DFT results

Crystal	Space group	Theory	Alloy formation enthalpy from the P4mm parent compounds K2Li2SSe and K2Na2SSe [meV per atom]
ordered KNa0.75Li0.25S0.5Se0.5	Fmm2	LDA	12.88